Task: estimate the DFT-r2SCAN result for orthorhombic antipolar ZrO2 (space group No. 61, Pbca) containing beryllium on 3.12% of its cation sites and charge-balancing oxygen vacancies on 1.56% of its O sites (in-plane lattice fixed to the polar phase's (001) plane at -2% biaxial strain, most stable orientation of this phase, one Zr31BeO63 special quasirandom structure) (remark: not checked against measurements).
Answer: total energy difference with respect to the Pca2_1 ferroelectric film -36.7 meV per formula unit

Task: estimate the DFT-PBEsol result for polar o-phase (Pca21) ZrO2 containing uncompensated O vacancies at a site concentration of 1.56% (coherent with the polar phase's (111) plane at +2% biaxial strain, in its own energetically preferred orientation, Zr32O63 simulation cell) (remark: not checked against measurements).
Answer: total energy difference with respect to the Pca2_1 ferroelectric film 0.0 meV per formula unit

Task: estimate the r²SCAN+rVV10 result for Y-doped monoclinic HfO2 (P21/c) with Y on 6.25% of cation sites and charge-compensating vacancies on 1.56% of O sites (in-plane lattice fixed to the polar phase's (001) plane at -1% biaxial strain, most stable orientation of this phase, one Hf30Y2O63 special quasirandom structure) (remark: not checked against measurements).
Answer: total energy difference with respect to the Pca2_1 ferroelectric film -24.0 meV per formula unit

Q: What does DFT (LDA) give for the polar Pca2₁ phase of HfO2 with 12.5 cat.% Ti (in-plane lattice fixed to the polar phase's (111) plane at -2% biaxial strain, most stable orientation of this phase, one Hf28Ti4O64 special quasirandom structure) (remark: not checked against measurements)?
A: The total energy difference with respect to the Pca2_1 ferroelectric film is 0.0 meV per formula unit.

Q: What does DFT (LDA) give for La-doped monoclinic ZrO2 (P21/c) with La on 12.5% of cation sites and charge-compensating vacancies on 3.12% of O sites (in-plane lattice fixed to the polar phase's (001) plane at +2% biaxial strain, most stable orientation of this phase, one Zr28La4O62 special quasirandom structure) (remark: not checked against measurements; the polar phase is strongly distorted)?
A: The total energy difference with respect to the Pca2_1 ferroelectric film is -18.0 meV per formula unit.

Q: What does HSE06 on r²SCAN+rVV10 geometries give for Ba-doped polar orthorhombic Hf0.5Zr0.5O2 (Pca2₁) with Ba on 3.12% of cation sites and charge-compensating vacancies on 1.56% of O sites (in-plane lattice fixed to the polar phase's (111) plane at +2% biaxial strain, most stable orientation of this phase, one Zr16Hf15BaO63 special quasirandom structure) (remark: not checked against measurements)?
A: The total energy difference with respect to the Pca2_1 ferroelectric film is 0.0 meV per formula unit.

Task: estimate the HSE06 on r²SCAN+rVV10 geometries result for titanium-doped HfO2, antipolar orthorhombic phase (Pbca), dopant concentration 6.25% of cation sites (in-plane lattice fixed to the polar phase's (111) plane at -2% biaxial strain, most stable orientation of this phase, one Hf30Ti2O64 special quasirandom structure) (remark: not checked against measurements).
Answer: total energy difference with respect to the Pca2_1 ferroelectric film -22.4 meV per formula unit

Task: estimate the DFT-r2SCAN result for monoclinic (P21/c) ZrO2 with Ce on 12.5% of the cation sites (clamped to the polar phase's (001) plane at +2% biaxial strain, in its own lowest orientation, one quasi-random Zr28Ce4O64 cell) (remark: not checked against measurements).
Answer: total energy difference with respect to the Pca2_1 ferroelectric film -57.1 meV per formula unit

Task: estimate the DFT-PBEsol result for antipolar orthorhombic (Pbca) HfO2 with Sc on 12.5% of the cation sites and compensating vacancies on 3.12% of the O sites (clamped to the polar phase's (001) plane at +2% biaxial strain, in its own lowest orientation, one quasi-random Hf28Sc4O62 cell) (remark: not checked against measurements).
Answer: total energy difference with respect to the Pca2_1 ferroelectric film -18.6 meV per formula unit

Q: What does HSE06 on r²SCAN+rVV10 geometries give for Gd-doped polar orthorhombic HfO2 (Pca2₁) with Gd on 6.25% of cation sites and charge-compensating vacancies on 1.56% of O sites (in-plane lattice fixed to the polar phase's (111) plane at -2% biaxial strain, most stable orientation of this phase, one Hf30Gd2O63 special quasirandom structure) (remark: not checked against measurements)?
A: The total energy difference with respect to the Pca2_1 ferroelectric film is -0.7 meV per formula unit.

Task: estimate the HSE06 on r²SCAN+rVV10 geometries result for Nd-doped tetragonal (P42/nmc) HfO2 with Nd on 6.25% of cation sites and compensating vacancies on 1.56% of O sites (in-plane lattice fixed to the polar phase's (111) plane at 0% biaxial strain, most stable orientation of this phase, one Hf30Nd2O63 special quasirandom structure) (remark: the same calculation in r2SCAN+rVV10 missed its lab check; the tetragonal cell is distorted, and is tetragonal only on average).
Answer: total energy difference with respect to the Pca2_1 ferroelectric film 26.8 meV per formula unit

Q: What does DFT-r2SCAN give for m-phase ZrO2 (P21/c) with a cerium content of 6.25% of all cations (in-plane lattice fixed to the polar phase's (001) plane at +2% biaxial strain, most stable orientation of this phase, one Zr30Ce2O64 special quasirandom structure) (remark: not checked against measurements)?
A: The total energy difference with respect to the Pca2_1 ferroelectric film is -68.2 meV per formula unit.

Q: What does DFT-PBEsol give for In-doped polar orthorhombic ZrO2 (Pca2₁) with In on 6.25% of cation sites and charge-compensating vacancies on 1.56% of O sites (in-plane lattice fixed to the polar phase's (111) plane at -2% biaxial strain, most stable orientation of this phase, one Zr30In2O63 special quasirandom structure) (remark: not checked against measurements)?
A: The total energy difference with respect to the Pca2_1 ferroelectric film is -0.1 meV per formula unit.

Task: estimate the r²SCAN+rVV10 result for Ga-doped polar orthorhombic ZrO2 (Pca2₁) with Ga on 6.25% of cation sites and charge-compensating vacancies on 1.56% of O sites (in-plane lattice fixed to the polar phase's (111) plane at 0% biaxial strain, most stable orientation of this phase, one Zr30Ga2O63 special quasirandom structure) (remark: not checked against measurements).
Answer: total energy difference with respect to the Pca2_1 ferroelectric film 0.0 meV per formula unit

Task: estimate the HSE06 on r²SCAN+rVV10 geometries result for tin-doped Hf0.5Zr0.5O2, antipolar orthorhombic phase (Pbca), dopant concentration 6.25% of cation sites (in-plane lattice fixed to the polar phase's (001) plane at 0% biaxial strain, most stable orientation of this phase, one Hf15Zr15Sn2O64 special quasirandom structure) (remark: not checked against measurements).
Answer: total energy difference with respect to the Pca2_1 ferroelectric film -5.6 meV per formula unit

Task: estimate the HSE06 on r²SCAN+rVV10 geometries result for orthorhombic antipolar Hf0.5Zr0.5O2 (space group No. 61, Pbca) containing gadolinium on 12.5% of its cation sites and charge-balancing oxygen vacancies on 3.12% of its O sites (in-plane lattice fixed to the polar phase's (111) plane at 0% biaxial strain, most stable orientation of this phase, one Hf14Zr14Gd4O62 special quasirandom structure) (remark: not checked against measurements).
Answer: total energy difference with respect to the Pca2_1 ferroelectric film 1.1 meV per formula unit

Q: What does DFT (LDA) give for Gd-doped tetragonal (P42/nmc) HfO2 with Gd on 12.5% of cation sites and compensating vacancies on 3.12% of O sites (in-plane lattice fixed to the polar phase's (111) plane at -2% biaxial strain, most stable orientation of this phase, one Hf28Gd4O62 special quasirandom structure) (remark: the same calculation in r2SCAN+rVV10 missed its lab check; the tetragonal cell is distorted, and is tetragonal only on average)?
A: The total energy difference with respect to the Pca2_1 ferroelectric film is -36.7 meV per formula unit.

Q: What does DFT-r2SCAN give for cerium-doped Hf0.5Zr0.5O2, antipolar orthorhombic phase (Pbca), dopant concentration 12.5% of cation sites (in-plane lattice fixed to the polar phase's (001) plane at 0% biaxial strain, most stable orientation of this phase, one Hf14Zr14Ce4O64 special quasirandom structure) (remark: not checked against measurements)?
A: The total energy difference with respect to the Pca2_1 ferroelectric film is -1.6 meV per formula unit.

Task: estimate the DFT-PBEsol result for orthorhombic antipolar HfO2 (space group No. 61, Pbca) containing strontium on 6.25% of its cation sites and charge-balancing oxygen vacancies on 3.12% of its O sites (in-plane lattice fixed to the polar phase's (001) plane at +2% biaxial strain, most stable orientation of this phase, one Hf30Sr2O62 special quasirandom structure) (remark: not checked against measurements).
Answer: total energy difference with respect to the Pca2_1 ferroelectric film -29.4 meV per formula unit

Q: What does DFT (LDA) give for antipolar orthorhombic (Pbca) Hf0.5Zr0.5O2 with Be on 3.12% of the cation sites and compensating vacancies on 1.56% of the O sites (clamped to the polar phase's (001) plane at 0% biaxial strain, in its own lowest orientation, one quasi-random Zr16Hf15BeO63 cell) (remark: not checked against measurements)?
A: The total energy difference with respect to the Pca2_1 ferroelectric film is -6.8 meV per formula unit.

Q: What does HSE06 on r²SCAN+rVV10 geometries give for vacancy-compensated N-doped tetragonal ZrO2 (P42/nmc), with N on 3.12% of anion sites and vacancies on 1.56% of O sites (coherent with the polar phase's (001) plane at +2% biaxial strain, in its own energetically preferred orientation, Zr32O61N2 simulation cell) (remark: the same calculation in r2SCAN+rVV10 missed its lab check; the tetragonal cell is distorted, and is tetragonal only on average)?
A: The total energy difference with respect to the Pca2_1 ferroelectric film is -42.9 meV per formula unit.

Task: estimate the DFT-r2SCAN result for orthorhombic antipolar HfO2 (space group No. 61, Pbca) containing scandium on 6.25% of its cation sites and charge-balancing oxygen vacancies on 1.56% of its O sites (in-plane lattice fixed to the polar phase's (001) plane at -1% biaxial strain, most stable orientation of this phase, one Hf30Sc2O63 special quasirandom structure) (remark: not checked against measurements).
Answer: total energy difference with respect to the Pca2_1 ferroelectric film -18.1 meV per formula unit

Q: What does DFT-r2SCAN give for Lu-doped tetragonal (P42/nmc) ZrO2 with Lu on 6.25% of cation sites and compensating vacancies on 1.56% of O sites (in-plane lattice fixed to the polar phase's (001) plane at 0% biaxial strain, most stable orientation of this phase, one Zr30Lu2O63 special quasirandom structure) (remark: the same calculation in r2SCAN+rVV10 missed its lab check)?
A: The total energy difference with respect to the Pca2_1 ferroelectric film is 16.8 meV per formula unit.

Q: What does DFT (LDA) give for non-polar orthorhombic HfO2 (space group Pbcn) doped with 6.25 cat.% Sn (in-plane lattice fixed to the polar phase's (001) plane at +2% biaxial strain, most stable orientation of this phase, one Hf30Sn2O64 special quasirandom structure) (remark: not checked against measurements)?
A: The total energy difference with respect to the Pca2_1 ferroelectric film is 150.4 meV per formula unit.